Calculated properties

MgSiO3 post-perovskite in Cmcm by HSE06 → net moment 0.00 μB per atom
BaO in Cmcm by PBE → net moment 0.00 μB per atom
HfOS in P213 by r2SCAN+rVV10 → net moment 0.00 μB per atom
LaRhBi in Pnma by r2SCAN → net moment 0.00 μB per atom
Mg4Ni2PtO8 in Pmmm by r2SCAN+U → net moment 0.00 μB per atom
CaAlGe in P$\bar{6}$m2 by r2SCAN → net moment 0.00 μB per atom
Fe$_{2}$Co$_{2}$RhIr$_{3}$ in P4mm by r2SCAN (remark: the magnetic order is undecided) → net moment 1.33 μB per atom
AgOCN in P2$_{1}$/m by r2SCAN → net moment 0.00 μB per atom
BiSeI in Pnma by r2SCAN+D3 → net moment 0.00 μB per atom
cubic Laves phase ThIr$_{2}$ by r2SCAN → net moment 0.00 μB per atom
Rb$_{2}$TiH$_{6}$ in Fm$\bar{3}$m by r2SCAN → net moment 0.00 μB per atom
PI$_{5}$ in P6$_{3}$/mmc by HSE06+D3 → net moment 0.00 μB per atom
Pd$_{4}$Pt$_{3}$Cu$_{4}$ in C2/m by LDA → net moment 0.00 μB per atom
Gd$_{2}$CBr$_{2}$ in P$\bar{3}$m1 by HSE06+D3 → net moment 2.80 μB per atom
ErMo2O7 in I4/mmm by r2SCAN (remark: 4f moments left out) → net moment 0.00 μB per atom
KCuMnS3 in Cmcm by PBE → net moment 0.00 μB per atom
Mg$_{2}$TiO$_{3}$(TeO$_{3}$) in R$\bar{3}$ by r2SCAN+rVV10 → net moment 0.00 μB per atom
CuIrO$_{2}$ in R$\bar{3}$m by r2SCAN → net moment 0.00 μB per atom
AlSb in Pa-3 by PBE → net moment 0.00 μB per atom
K$_{2}$La$_{2}$MnTe$_{5}$ in Cm by r2SCAN → net moment 0.00 μB per atom
SnTaSe$_{2}$ in P6$_{3}$/mmc by HSEsol → net moment 0.00 μB per atom
K2NiSe2 in Immm by r2SCAN+rVV10 → net moment 0.00 μB per atom
KAl(SO$_{4}$)$_{2}$ in P$\bar{3}$m1 by r2SCAN → net moment 0.00 μB per atom
Dy3CuSiSe7 in P63 by r2SCANh (remark: 4f moments left out) → net moment 0.00 μB per atom
MnFeIn2O6 in Pc by r2SCAN → net moment 0.00 μB per atom
Ba$_{4}$FeO$_{5}$ in Pmmm by r2SCAN+U → net moment 0.00 μB per atom
Fe$_{2}$Zr$_{3}$Ta$_{2}$O$_{13}$ in Cm by PBE → net moment 0.00 μB per atom
HfMn$_{3}$Rh$_{4}$ in P4/mmm by r2SCAN → net moment 1.70 μB per atom
WOs$_{2}$Rh$_{2}$ in Cmcm by r2SCAN → net moment 0.00 μB per atom
Li$_{2}$ZnSiSe$_{4}$ in Pc by HSEsol → net moment 0.00 μB per atom
Lu$_{4}$Ru$_{7}$Ge$_{6}$ in Im$\bar{3}$m by PBE → net moment 0.00 μB per atom
Na$_{3}$AuO in Pm$\bar{3}$m by r2SCAN+rVV10 → net moment 0.00 μB per atom